Calculated properties

Compound; Case; Theory; Remark; Result
hydroxylated α-cristobalite SiO2(101) with 4.9 single silanols per nm²; etch step (*O)3Si(OH) + FNO(g) → (*O)3SiF + OH(NO)(g) (FNO replacing OH), 1.63 nm² cell; rev-vdW-DF2//r2SCAN+rVV10; not checked against measurements; "adsorption energy before reaction (negative if bound) -0.43 eV; reaction energy (from the separated reactants to the separated products) -0.38 eV; reaction energy (from the separated reactants to the separated products, at the best site found) -0.47 eV; reaction energy (from the separated reactants to the adsorbed products, before desorption) -0.72 eV; desorption energy of the gaseous product 0.35 eV"
clean Si(001)-2×1 terminated by a monolayer of Ge; reaction PH3(g) → PH2* + H* (dissociative adsorption) at the two atoms of one dimer (bare Ge and bare Ge), 2.36 nm² cell; rev-vdW-DF2//r2SCAN+rVV10; not checked against measurements; "adsorption energy before reaction (negative if bound) -0.89 eV; reaction energy (from the separated reactants to the product) -1.29 eV"
H-terminated Si(100)-(2×1), one H per dimer atom; "etch step H2O2(g) → H2O (near the surface, with no covalent bond to it) + O (on a further Si and a further Si), with the surface's Si-Si parted (the first reaction of H2O2 near the Si-Ge back bond of (*Ge)2(*GeH)SiH; Ge in place of three of the site's Si neighbours), 1.18 nm² cell"; rev-vdW-DF2//r2SCAN+rVV10; not checked against measurements; "adsorption energy before reaction (negative if bound) -0.26 eV; reaction energy (from the separated reactants to the product) -4.63 eV"
a-Si3N4 (NH2 areal density = 4.3 nm⁻², NH areal density = 4.3 nm⁻²); etch step (*N)3Si(NH2) + HF(g) → (*N)2SiF(NH2) + *NH (HF breaking the Si-N back bond, with a neighbouring group of the surface as the proton's relay), at the Si that starts bonded to N at 1.73, N at 1.73, N at 1.79 and N at 1.79 Å, whose 1.79 Å bond breaks, 1.16 nm² cell; HSE06-D3(BJ)//r2SCAN+rVV10; "not checked against measurements; one patch of a glass that a learned potential made; one site of one small amorphous model; the surface is metastable, as it has a lower form"; "adsorption energy before reaction (negative if bound) -0.94 eV; reaction energy (from the separated reactants to the product, at the best site found) -2.07 eV"